Calculations on Co₄Ga₃Al (R3̄m) (at 6 GPa) with PBEsol yield a computed electronic band gap of 0.0 eV. Calculations on C₁₆H₄Cl₄N₄ (P1̄) with HSE06+D3(BJ) yield a computed electronic band gap of 2.3 eV. With mBEEF, we obtain for Fe3Pd3Mn2 (Pmmm) (+1.6% biaxial strain in the (001) plane) (remark: not the ground state) a computed electronic band gap of 0.0 eV. With r2SCAN-L, we obtain for Fe₂Pd₆Au (Fmmm) (spins alternating (110) planes) a computed electronic band gap of 0.0 eV. Calculations on V₃WSi₂C₆ (P3m1) (P3m1 order with 8% unlike pairs) with PBEsol yield a computed electronic band gap of 0.0 eV. With HSE06, we obtain for dihafnium silicide (I4/mcm) a computed electronic band gap of 0.0 eV. With optB86b-vdW, we obtain for NbCo₆Mo (P4/mmm) a computed electronic band gap of 0.0 eV. Calculations on quaternary Heusler CrFeCoGe (F-43m) with WC yield a computed electronic band gap of 0.0 eV.